Relaxed structures from a DFT study of Sb on Al's site at the intrinsic stacking fault on (111) in AlSb (F-43m)

They can include metastable forms, forms that only their symmetry keeps from distorting, and reference structures, such as a clean host or a free molecule. Many lattices were held, and may come from another functional. Learned potentials proposed many of the starting structures, and made any amorphous part.

A periodic cell with the fault and a point defect at one site (95 Al and 97 Sb atoms), relaxed in r2SCAN:
192
Lattice="13.1117 -7.5701 0 0 15.1401 0 0 0 28.5801" pbc="T T T"
Al 6.55 -3.782 0.006
Al 8.735 0.002 0.006
Al 10.932 3.788 0.006
Al 0 7.562 0.006
Al 4.37 7.562 0.006
Al 8.747 7.572 0.006
Sb 6.559 -3.787 2.679
Sb 10.933 -3.79 2.671
Sb 0.003 0 2.669
Sb 4.368 0 2.669
Sb 8.743 -0.004 2.679
Sb 2.185 3.781 2.669
Sb 6.55 3.78 2.671
Sb 10.923 3.783 2.679
Sb 0.001 7.572 2.679
Sb 4.369 7.572 2.679
Sb 8.739 7.566 2.679
Sb 2.185 11.361 2.671
Al 8.746 -5.048 3.562
Al 2.186 -1.252 3.566
Al 6.549 -1.258 3.558
Al 10.929 -1.267 3.562
Al 0.009 2.517 3.566
Al 4.362 2.517 3.566
Al 8.736 2.522 3.562
Al 2.186 6.299 3.558
Al 6.553 6.303 3.562
Al 10.934 6.312 3.558
Al 0.003 10.097 3.562
Al 4.368 10.097 3.562
Sb 8.744 -5.048 6.237
Sb 2.186 -1.263 6.241
Sb 6.557 -1.263 6.236
Sb 10.928 -1.264 6.237
Sb 0 2.523 6.241
Sb 4.372 2.523 6.241
Sb 8.739 2.522 6.237
Sb 2.186 6.308 6.236
Sb 6.555 6.306 6.237
Sb 10.926 6.307 6.236
Sb 0.001 10.095 6.237
Sb 4.37 10.095 6.237
Al 10.928 -6.31 7.126
Al 4.371 -2.522 7.126
Al 8.742 -2.524 7.124
Al 2.186 1.261 7.127
Al 6.555 1.26 7.126
Al 10.927 1.261 7.119
Al 0.002 5.046 7.126
Al 4.369 5.045 7.126
Al 8.742 5.046 7.124
Al 2.186 8.831 7.124
Al 6.556 8.831 7.119
Al 0 12.618 7.126
Sb 10.928 -6.308 9.801
Sb 4.371 -2.523 9.8
Sb 8.742 -2.523 9.799
Sb 2.186 1.262 9.802
Sb 6.556 1.262 9.801
Sb 10.927 1.262 9.793
Sb 0.001 5.046 9.801
Sb 4.371 5.046 9.801
Sb 8.742 5.047 9.799
Sb 2.186 8.832 9.799
Sb 6.557 8.832 9.793
Sb 0.001 12.618 9.8
Al 6.556 -3.786 10.69
Al 10.927 -3.785 10.695
Al 0.002 0 10.697
Al 4.371 0 10.696
Al 8.743 0.002 10.689
Al 2.186 3.784 10.696
Al 6.557 3.785 10.696
Al 10.928 3.784 10.689
Al -0.001 7.57 10.69
Al 4.373 7.57 10.689
Al 8.742 7.572 10.689
Al 2.186 11.355 10.695
Sb 10.926 -3.784 13.383
Sb 0.002 0.001 13.384
Sb 4.37 0.001 13.383
Sb 8.743 0.004 13.375
Sb 13.109 -0.001 13.376
Sb 2.186 3.784 13.384
Sb 6.558 3.786 13.383
Sb 10.93 3.783 13.375
Sb 4.375 7.57 13.375
Sb 8.741 7.575 13.375
Sb 2.186 11.354 13.383
Sb 6.554 11.353 13.375
Al 10.926 -6.309 14.278
Al 4.372 -2.523 14.277
Al 8.735 -2.519 14.266
Al 2.186 1.262 14.287
Al 6.557 1.261 14.278
Al 10.927 1.262 14.28
Al 0.001 5.048 14.278
Al 4.371 5.048 14.278
Al 8.748 5.051 14.266
Al 2.186 8.825 14.266
Al 6.556 8.832 14.28
Al -0.001 12.617 14.277
Sb 8.724 -2.512 16.949
Sb 8.76 5.058 16.949
Sb 2.186 8.812 16.949
Sb 10.926 -6.306 16.965
Sb 4.371 -2.525 16.964
Sb 2.186 1.263 16.976
Sb 6.559 1.264 16.965
Sb 10.927 1.263 16.968
Sb -0.001 5.048 16.965
Sb 4.373 5.049 16.965
Sb 6.557 8.833 16.968
Sb 0.001 12.616 16.964
Al 10.907 -3.772 17.822
Al 6.577 3.798 17.822
Al 2.186 11.333 17.822
Al 6.554 -3.785 17.862
Al 4.376 -0.001 17.862
Al 8.742 0.004 17.862
Al 2.186 3.791 17.862
Al 10.93 3.785 17.862
Al -0.001 7.569 17.862
Al 4.374 7.569 17.862
Al 8.743 7.574 17.862
Al 13.109 7.569 17.862
Sb 10.88 -3.757 20.485
Sb 4.376 -0.003 20.541
Sb 8.742 0.006 20.541
Sb 13.107 -0.002 20.541
Sb 2.186 3.792 20.542
Sb 6.604 3.813 20.485
Sb 10.931 3.782 20.541
Sb 4.376 7.568 20.541
Sb 8.741 7.576 20.541
Sb 13.107 7.567 20.542
Sb 2.186 11.301 20.485
Sb 6.552 11.352 20.541
Al 8.738 -5.044 21.433
Al 13.052 -5.011 21.38
Al 6.562 -1.264 21.424
Al 10.923 -1.259 21.433
Al 8.745 2.526 21.433
Al 4.432 2.559 21.379
Al 2.186 6.315 21.424
Al 6.56 6.311 21.433
Al 10.922 6.306 21.424
Al 0.001 10.089 21.433
Al 4.371 10.09 21.433
Al 2.186 13.809 21.38
Sb 2.185 1.261 23.455
Sb 8.739 -5.047 24.115
Sb 12.91 -4.93 24.076
Sb 6.572 -1.271 24.104
Sb 10.925 -1.261 24.114
Sb 8.743 2.524 24.114
Sb 4.573 2.64 24.074
Sb 2.185 6.327 24.104
Sb 6.557 6.309 24.114
Sb 10.91 6.299 24.104
Sb -0.001 10.091 24.115
Sb 4.371 10.091 24.114
Sb 2.185 13.645 24.076
Al 8.751 -2.529 25.026
Al 10.926 1.261 25.016
Al 8.732 5.041 25.026
Al 2.185 8.843 25.026
Al 6.555 8.831 25.016
Al 4.44 -2.549 25.073
Al 6.612 1.214 25.073
Al 13.042 5.021 25.073
Al 0.013 5.119 25.073
Al 4.358 5.119 25.073
Al 10.87 8.784 25.073
Sb 2.185 1.261 27.407
Sb 4.371 -2.49 27.731
Sb 8.74 -2.524 27.695
Sb 6.526 1.243 27.73
Sb 10.926 1.261 27.69
Sb 0.031 5.029 27.731
Sb 4.34 5.029 27.731
Sb 8.742 5.046 27.695
Sb 13.11 5.08 27.731
Sb 2.185 8.83 27.695
Sb 6.555 8.831 27.69
Sb 10.956 8.812 27.731
Al 10.93 -3.788 28.573
Al 0.128 0.073 28.572
Al 4.243 0.073 28.571
Al 2.186 3.637 28.571
Al 6.553 3.782 28.573
Al 2.185 11.358 28.573

A periodic cell with the fault and a point defect at one site (95 Al and 97 Sb atoms), relaxed in r2SCAN:
192
Lattice="13.1117 -7.5701 0 0 15.1401 0 0 0 28.5801" pbc="T T T"
Al 4.411 -0.023 0.036
Al 2.188 3.828 0.037
Al 13.076 7.547 0.037
Sb 6.562 -3.787 2.665
Sb 10.929 -3.787 2.661
Sb 4.396 -0.015 2.701
Sb 8.746 -0.005 2.665
Sb 2.188 3.81 2.701
Sb 6.558 3.783 2.66
Sb 10.926 3.783 2.665
Sb 0.004 7.571 2.665
Sb 4.372 7.571 2.665
Sb 8.742 7.566 2.666
Sb 13.092 7.556 2.701
Sb 2.188 11.354 2.66
Al 8.745 -5.05 3.553
Al 6.577 -1.274 3.583
Al 10.932 -1.263 3.553
Al 0.001 2.523 3.556
Al 4.375 2.522 3.556
Al 8.743 2.519 3.553
Al 2.188 6.328 3.583
Al 6.556 6.306 3.553
Al 10.912 6.296 3.583
Al 0.002 10.094 3.553
Al 4.375 10.094 3.553
Al 2.188 13.875 3.556
Sb 8.746 -5.049 6.228
Sb 10.931 -1.265 6.228
Sb 0.002 2.522 6.231
Sb 4.375 2.523 6.231
Sb 8.743 2.521 6.228
Sb 6.558 6.306 6.228
Sb 0.003 10.094 6.228
Sb 4.374 10.094 6.228
Sb 2.188 13.875 6.231
Sb 6.569 -1.269 6.251
Sb 2.189 6.318 6.251
Sb 10.92 6.301 6.251
Al 10.929 -6.31 7.122
Al 4.374 -2.525 7.122
Al 8.753 -2.53 7.129
Al 2.189 1.26 7.117
Al 6.56 1.26 7.122
Al 10.93 1.26 7.114
Al 0.003 5.046 7.122
Al 4.374 5.046 7.122
Al 8.736 5.04 7.129
Al 2.189 8.84 7.129
Al 6.559 8.83 7.114
Al 0.003 12.615 7.122
Sb 10.93 -6.309 9.794
Sb 4.373 -2.525 9.794
Sb 8.749 -2.527 9.8
Sb 2.189 1.26 9.791
Sb 6.559 1.261 9.794
Sb 10.93 1.26 9.787
Sb 0.003 5.044 9.794
Sb 4.375 5.044 9.794
Sb 8.74 5.043 9.8
Sb 2.189 8.835 9.8
Sb 6.559 8.83 9.787
Sb 0.004 12.615 9.794
Al 6.559 -3.788 10.685
Al 10.933 -3.788 10.695
Al 0.004 -0.001 10.688
Al 4.374 -0.001 10.687
Al 8.746 0 10.685
Al 2.189 3.783 10.688
Al 6.557 3.782 10.695
Al 10.931 3.782 10.685
Al 0.002 7.569 10.685
Al 4.376 7.569 10.685
Al 8.744 7.57 10.685
Al 2.189 11.357 10.695
Sb 10.929 -3.786 13.379
Sb 0.003 -0.001 13.373
Sb 4.372 -0.001 13.373
Sb 8.745 0.002 13.369
Sb 2.188 3.783 13.373
Sb 6.559 3.784 13.379
Sb 10.932 3.781 13.369
Sb -0.001 7.568 13.369
Sb 4.377 7.568 13.369
Sb 8.743 7.572 13.369
Sb 2.188 11.354 13.378
Sb 6.556 11.351 13.369
Al 4.374 -2.524 14.271
Al 8.738 -2.522 14.262
Al 2.188 1.26 14.274
Al 6.558 1.259 14.271
Al 10.929 1.26 14.274
Al 0.004 5.046 14.271
Al 4.372 5.046 14.271
Al 8.749 5.048 14.261
Al 2.188 8.824 14.261
Al 6.558 8.83 14.274
Al 10.928 8.829 14.271
Al 0.001 12.616 14.271
Sb 8.73 -2.516 16.943
Sb 8.758 5.054 16.943
Sb 2.188 8.814 16.943
Sb 10.929 -6.308 16.955
Sb 4.373 -2.526 16.955
Sb 2.188 1.261 16.961
Sb 6.559 1.262 16.955
Sb 10.929 1.26 16.96
Sb 0.002 5.046 16.955
Sb 4.375 5.046 16.955
Sb 6.559 8.831 16.96
Sb 0.003 12.615 16.955
Al 10.913 -3.777 17.824
Al 4.375 -0.002 17.849
Al 2.188 3.787 17.849
Al 6.575 3.793 17.824
Al 2.188 11.336 17.824
Al 0.001 15.138 17.849
Al 6.556 -3.785 17.852
Al 8.742 0.001 17.851
Al 10.932 3.785 17.852
Al 0.002 7.567 17.852
Al 4.374 7.567 17.852
Al 8.746 7.571 17.852
Sb 10.906 -3.773 20.491
Sb 4.376 -0.003 20.525
Sb 8.742 0.001 20.528
Sb 2.188 3.788 20.525
Sb 6.58 3.797 20.491
Sb 10.93 3.784 20.528
Sb 0.001 7.567 20.528
Sb 4.374 7.567 20.528
Sb 8.744 7.571 20.528
Sb 2.187 11.328 20.491
Sb 6.556 11.353 20.528
Sb -0.001 15.137 20.525
Al 8.742 -5.046 21.42
Al 13.089 -5.033 21.361
Al 6.561 -1.264 21.421
Al 10.927 -1.262 21.419
Al 4.398 2.537 21.362
Al 8.744 2.524 21.42
Al 2.187 6.311 21.421
Al 6.56 6.308 21.42
Al 10.926 6.306 21.421
Al 0.003 10.09 21.42
Al 4.372 10.09 21.419
Al 2.188 13.848 21.362
Sb 12.897 -4.922 24.003
Sb 4.588 2.646 24.004
Sb 2.188 13.625 24.003
Sb 6.559 -1.263 24.099
Sb 10.907 -1.243 24.098
Sb 8.77 2.53 24.098
Sb 13.107 2.494 24.098
Sb 2.188 6.308 24.099
Sb 6.578 6.326 24.098
Sb 10.928 6.307 24.099
Sb 4.379 10.064 24.097
Sb 8.715 10.1 24.098
Al 8.743 -2.524 24.996
Al 13.092 -2.473 24.999
Sb 2.188 1.26 25.005
Al 6.612 1.254 24.999
Al 10.928 1.26 24.999
Al 8.744 5.046 24.996
Al 13.081 5.001 24.999
Al 4.394 5.095 24.999
Al 2.188 8.83 24.996
Al 6.557 8.83 24.999
Al 10.874 8.824 24.999
Al 4.406 12.571 24.999
Sb 10.927 -6.309 27.674
Sb 8.742 -2.524 27.672
Sb 6.561 1.26 27.674
Sb 10.929 1.26 27.676
Sb 0.001 5.047 27.674
Sb 4.375 5.047 27.675
Sb 8.745 5.046 27.672
Sb 2.188 8.828 27.672
Sb 6.559 8.83 27.677
Sb 0.002 12.614 27.674
Sb 4.373 12.613 27.674
Sb 2.188 1.261 27.968
Al 6.56 -3.788 28.569
Al 10.926 -3.785 28.566
Al 8.746 -0.002 28.569
Al 6.561 3.785 28.566
Al 10.928 3.782 28.569
Al 0.002 7.57 28.569
Al 4.374 7.571 28.569
Al 8.742 7.568 28.57
Al 2.187 11.351 28.566

A periodic cell with the fault and a point defect at one site (95 Al and 97 Sb atoms), relaxed in r2SCAN:
192
Lattice="13.1117 -7.5701 0 0 15.1401 0 0 0 28.5801" pbc="T T T"
Al 6.565 -3.79 0.014
Al 8.74 0.001 0.004
Al 6.546 3.781 0.014
Al -0.001 7.583 0.014
Al 4.37 7.571 0.004
Al 10.939 -3.711 0.061
Al 4.426 -0.047 0.06
Al 10.856 3.761 0.061
Al 2.172 3.859 0.06
Al 8.684 7.523 0.061
Al 2.255 11.331 0.061
Sb 0 0.001 2.395
Sb 6.555 -3.784 2.683
Sb 10.957 -3.8 2.719
Sb 4.341 -0.017 2.718
Sb 8.741 0.001 2.678
Sb 2.154 3.77 2.718
Sb 6.556 3.787 2.683
Sb 10.924 3.821 2.718
Sb -0.001 7.571 2.683
Sb 4.37 7.571 2.678
Sb 8.77 7.553 2.719
Sb 2.186 11.391 2.718
Al 8.744 -5.047 3.561
Al 6.549 -1.257 3.573
Al 10.926 -1.267 3.574
Al 2.058 -1.187 3.559
Al 0 2.377 3.559
Al 4.367 2.523 3.561
Al 8.746 2.528 3.574
Al 2.185 6.303 3.573
Al 6.561 6.313 3.574
Al 11.054 6.383 3.559
Al 0 10.099 3.561
Al 4.365 10.098 3.574
Sb 8.747 -5.049 6.24
Sb 2.183 -1.259 6.237
Sb 6.558 -1.263 6.247
Sb 10.927 -1.258 6.247
Sb 0 2.522 6.237
Sb 4.364 2.521 6.239
Sb 8.738 2.524 6.247
Sb 2.184 6.313 6.246
Sb 6.554 6.307 6.247
Sb 10.929 6.311 6.237
Sb 0 10.102 6.24
Sb 4.374 10.094 6.247
Al 10.936 -6.313 7.134
Al 4.363 -2.518 7.126
Al 8.744 -2.526 7.13
Al 2.176 1.258 7.134
Al 6.551 1.263 7.13
Al 10.929 1.267 7.13
Al 0 5.039 7.126
Al 4.368 5.044 7.13
Al 8.748 5.052 7.126
Al 2.183 8.837 7.13
Al 6.561 8.833 7.13
Al 0 12.628 7.134
Sb 10.926 -6.308 9.808
Sb 4.371 -2.523 9.803
Sb 8.742 -2.524 9.804
Sb 2.186 1.262 9.807
Sb 6.555 1.262 9.804
Sb 10.927 1.263 9.804
Sb 0 5.048 9.803
Sb 4.37 5.046 9.804
Sb 8.741 5.047 9.803
Sb 2.185 8.834 9.804
Sb 6.558 8.832 9.804
Sb 0 12.617 9.807
Al 6.556 -3.784 10.698
Al 10.928 -3.785 10.699
Al 0 0.001 10.701
Al 4.37 0 10.699
Al 8.742 0.001 10.695
Al 2.185 3.785 10.699
Al 6.556 3.786 10.698
Al 10.927 3.787 10.699
Al 0 7.571 10.698
Al 4.371 7.571 10.695
Al 8.743 7.57 10.699
Al 2.186 11.357 10.699
Sb 6.556 -3.785 13.385
Sb 10.925 -3.786 13.385
Sb 0 0 13.388
Sb 4.371 0.001 13.385
Sb 8.742 0 13.383
Sb 2.187 3.784 13.385
Sb 6.556 3.785 13.385
Sb 10.928 3.784 13.385
Sb 0 7.57 13.385
Sb 4.371 7.57 13.383
Sb 8.741 7.571 13.385
Sb 2.184 11.354 13.385
Al 10.927 -6.309 14.285
Al 4.369 -2.523 14.276
Al 8.741 -2.523 14.282
Al 2.185 1.261 14.285
Al 6.557 1.261 14.282
Al 10.926 1.261 14.282
Al 0 5.044 14.276
Al 4.371 5.047 14.282
Al 8.743 5.047 14.276
Al 2.186 8.831 14.282
Al 6.555 8.831 14.282
Al 0 12.617 14.285
Sb 10.928 -6.309 16.972
Sb 4.366 -2.52 16.959
Sb 8.741 -2.523 16.969
Sb 2.185 1.261 16.972
Sb 6.558 1.262 16.969
Sb 10.927 1.26 16.969
Sb 0.001 5.04 16.959
Sb 4.372 5.047 16.969
Sb 8.747 5.05 16.959
Sb 2.186 8.83 16.969
Sb 6.555 8.832 16.969
Sb 0.001 12.617 16.972
Al 6.548 -3.78 17.848
Al 6.565 3.79 17.848
Al 0.001 7.561 17.848
Al 10.928 -3.784 17.859
Al 0.001 0 17.867
Al 4.372 -0.001 17.859
Al 8.742 0 17.862
Al 2.186 3.786 17.859
Al 10.926 3.785 17.859
Al 4.371 7.57 17.862
Al 8.741 7.569 17.859
Al 2.187 11.355 17.859
Sb 6.538 -3.775 20.519
Sb 10.925 -3.784 20.534
Sb 0 0 20.545
Sb 4.372 0.001 20.534
Sb 8.741 0 20.539
Sb 2.187 3.786 20.534
Sb 6.574 3.795 20.519
Sb 10.926 3.783 20.534
Sb 0 7.549 20.519
Sb 4.371 7.57 20.539
Sb 8.74 7.571 20.534
Sb 2.185 11.353 20.534
Al 8.722 -5.035 21.389
Al 2.189 -1.264 21.428
Al 6.556 -1.259 21.429
Al 10.924 -1.263 21.43
Al 0 2.528 21.428
Al 4.39 2.535 21.388
Al 8.744 2.522 21.429
Al 2.188 6.307 21.429
Al 6.556 6.311 21.429
Al 10.923 6.306 21.428
Al 0 10.071 21.389
Al 4.368 10.092 21.43
Sb 8.694 -5.019 24.053
Sb 2.19 -1.264 24.109
Sb 6.556 -1.256 24.109
Sb 10.921 -1.263 24.109
Sb 0 2.53 24.109
Sb 8.745 2.521 24.109
Sb 4.418 2.551 24.052
Sb 2.19 6.307 24.109
Sb 6.555 6.314 24.109
Sb 10.921 6.306 24.109
Sb 0 10.04 24.053
Sb 4.366 10.091 24.109
Al 10.866 -6.273 24.948
Al 2.246 1.297 24.947
Al 0 12.548 24.948
Al 4.375 -2.526 24.992
Al 8.737 -2.521 25.001
Al 6.559 1.265 25.001
Al 10.927 1.258 25.001
Al 4.374 5.049 25.001
Al 8.736 5.044 24.992
Al 0 5.053 24.992
Al 2.185 8.828 25.001
Al 6.552 8.835 25.001
Sb -0.001 0.001 27.024
Sb 10.723 -6.19 27.643
Sb 2.386 1.379 27.643
Sb 0 12.384 27.644
Sb 4.387 -2.532 27.672
Sb 8.739 -2.521 27.682
Sb 6.557 1.263 27.682
Sb 10.925 1.261 27.682
Sb 4.371 5.049 27.682
Sb 8.724 5.038 27.672
Sb -0.001 5.067 27.672
Sb 2.185 8.831 27.682
Sb 6.553 8.833 27.682

A periodic cell with the fault and a point defect at one site (95 Al and 97 Sb atoms), relaxed in r2SCAN:
192
Lattice="13.1117 -7.5701 0 0 15.1401 0 0 0 28.5801" pbc="T T T"
Sb 6.558 -3.785 2.66
Sb 10.928 -3.785 2.661
Sb 4.377 -0.001 2.662
Sb 8.745 -0.001 2.663
Sb 2.19 3.785 2.662
Sb 6.561 3.784 2.66
Sb 10.929 3.782 2.662
Sb 0.004 7.567 2.66
Sb 4.374 7.568 2.664
Sb 8.743 7.569 2.661
Sb 2.19 11.351 2.662
Sb 0.005 -0.002 2.955
Al 8.742 -5.047 3.554
Al 2.228 -1.286 3.604
Al 6.562 -1.263 3.557
Al 10.93 -1.262 3.557
Al 4.376 2.523 3.554
Al 8.744 2.521 3.557
Al 0.003 2.565 3.604
Al 2.19 6.309 3.557
Al 6.558 6.306 3.557
Al 10.892 6.285 3.604
Al 0.004 10.089 3.554
Al 4.376 10.09 3.557
Sb 8.744 -5.047 6.229
Sb 6.561 -1.265 6.233
Sb 10.932 -1.26 6.233
Sb 4.374 2.522 6.229
Sb 8.742 2.522 6.233
Sb 2.188 6.31 6.233
Sb 6.558 6.305 6.233
Sb 0.004 10.093 6.229
Sb 4.377 10.092 6.233
Sb 2.212 -1.276 6.268
Sb 0.004 2.549 6.269
Sb 10.907 6.294 6.269
Al 10.929 -6.308 7.123
Al 8.748 -2.524 7.121
Al 2.19 1.261 7.123
Al 6.559 1.258 7.12
Al 10.929 1.263 7.121
Al 4.372 5.045 7.121
Al 2.191 8.833 7.121
Al 6.561 8.828 7.121
Al 0.004 12.614 7.123
Al 4.393 -2.535 7.151
Al 8.727 5.035 7.15
Al 0.004 5.067 7.151
Sb 10.929 -6.308 9.797
Sb 4.384 -2.53 9.817
Sb 8.745 -2.525 9.795
Sb 2.19 1.262 9.797
Sb 6.559 1.26 9.795
Sb 10.93 1.262 9.795
Sb 4.373 5.045 9.795
Sb 8.735 5.041 9.817
Sb 0.004 5.057 9.817
Sb 2.189 8.832 9.795
Sb 6.56 8.831 9.795
Sb 0.003 12.615 9.797
Al 6.568 -3.79 10.703
Al 10.929 -3.785 10.694
Al 0.003 -0.001 10.691
Al 4.375 0 10.694
Al 8.745 -0.001 10.691
Al 2.19 3.785 10.694
Al 6.551 3.779 10.703
Al 10.93 3.783 10.694
Al 0.004 7.579 10.703
Al 4.374 7.569 10.691
Al 8.743 7.57 10.694
Al 2.189 11.353 10.694
Sb 6.562 -3.788 13.385
Sb 10.927 -3.786 13.378
Sb 0.002 0 13.377
Sb 4.373 0.002 13.378
Sb 8.743 0 13.377
Sb 2.189 3.784 13.379
Sb 6.554 3.782 13.385
Sb 10.93 3.784 13.378
Sb 0.002 7.574 13.385
Sb 4.373 7.57 13.377
Sb 8.743 7.572 13.378
Sb 2.185 11.354 13.378
Al 10.929 -6.309 14.278
Al 4.372 -2.523 14.269
Al 8.745 -2.522 14.28
Al 2.186 1.261 14.277
Al 6.558 1.259 14.28
Al 10.926 1.262 14.28
Al 0.002 5.046 14.27
Al 4.371 5.048 14.28
Al 8.744 5.047 14.27
Al 2.189 8.832 14.28
Al 6.557 8.829 14.28
Al 0.002 12.617 14.277
Sb 10.928 -6.309 16.963
Sb 4.368 -2.521 16.952
Sb 8.743 -2.522 16.964
Sb 2.186 1.261 16.963
Sb 6.559 1.261 16.964
Sb 10.927 1.261 16.964
Sb 0.002 5.042 16.952
Sb 4.372 5.048 16.964
Sb 8.747 5.049 16.952
Sb 2.188 8.831 16.964
Sb 6.556 8.831 16.964
Sb 0.001 12.617 16.962
Al 6.551 -3.781 17.843
Al 6.564 3.788 17.844
Al 0.002 7.563 17.844
Al 10.929 -3.785 17.852
Al 0.002 0 17.856
Al 4.372 -0.001 17.852
Al 8.743 0 17.859
Al 2.186 3.785 17.852
Al 10.927 3.786 17.852
Al 4.372 7.57 17.859
Al 8.743 7.569 17.852
Al 2.188 11.356 17.851
Sb 6.543 -3.778 20.513
Sb 10.926 -3.786 20.524
Sb 0.001 -0.001 20.531
Sb 4.371 0.001 20.524
Sb 8.742 -0.001 20.533
Sb 2.187 3.784 20.525
Sb 6.57 3.792 20.514
Sb 10.928 3.784 20.525
Sb 0.001 7.554 20.514
Sb 4.372 7.569 20.533
Sb 8.742 7.571 20.524
Sb 2.185 11.353 20.524
Al 8.726 -5.038 21.39
Al 2.188 -1.264 21.416
Al 6.554 -1.26 21.419
Al 10.927 -1.265 21.419
Al 0.001 2.525 21.416
Al 4.387 2.532 21.391
Al 8.745 2.524 21.419
Al 2.187 6.305 21.419
Al 6.559 6.31 21.419
Al 10.926 6.307 21.416
Al 0 10.075 21.391
Al 4.368 10.094 21.419
Sb 8.719 -5.035 24.058
Sb 2.19 -1.265 24.093
Sb 6.556 -1.26 24.096
Sb 10.926 -1.265 24.096
Sb 0.001 2.526 24.093
Sb 4.393 2.535 24.06
Sb 8.744 2.522 24.096
Sb 2.187 6.305 24.096
Sb 6.558 6.309 24.096
Sb 10.924 6.305 24.093
Sb 0 10.067 24.06
Sb 4.369 10.092 24.096
Al 10.902 -6.294 24.929
Al 2.211 1.274 24.931
Al 0.002 12.587 24.931
Al 4.375 -2.526 24.989
Al 8.74 -2.524 24.987
Al 6.558 1.263 24.987
Al 10.928 1.259 24.987
Al 0.001 5.048 24.99
Al 4.374 5.046 24.988
Al 8.74 5.044 24.989
Al 2.186 8.829 24.987
Al 6.555 8.832 24.988
Sb 10.707 -6.182 27.569
Sb 2.402 1.383 27.573
Sb 0.004 12.366 27.573
Sb 4.374 -2.525 27.667
Sb 8.721 -2.503 27.665
Sb 10.923 1.233 27.665
Sb 6.585 1.27 27.665
Sb 0.002 5.045 27.667
Sb 8.744 5.045 27.667
Sb 4.392 5.065 27.666
Sb 2.193 8.802 27.665
Sb 6.529 8.838 27.666
Al 6.558 -3.786 28.564
Al 10.905 -3.735 28.566
Sb -0.001 0.001 28.573
Al 4.428 -0.008 28.567
Al 8.743 0 28.566
Al 10.897 3.74 28.567
Al 2.209 3.833 28.567
Al 6.559 3.785 28.564
Al 0.002 7.567 28.564
Al 4.371 7.568 28.566
Al 8.687 7.563 28.566
Al 2.222 11.309 28.567
